Computed values

| formula | system | method | remark | density of states at the Fermi level [states/(eV atom)] |
|---|---|---|---|---|
| Ru$_{45}$Al$_{30}$N$_{25}$ in amorphous form | melt-quenched | LDA on PBEsol geometries | its elements have begun to separate, so it may depend on the cell's size; not fully relaxed; a learned potential made the glass | 0.56 |